Computed values

tetragonal Hf₃Ge₂ (#127) was studied in RPBE, where its D(E) averaged from about 0.4 eV below to about 0.4 eV above EF equals 0.631 states/eV per atom.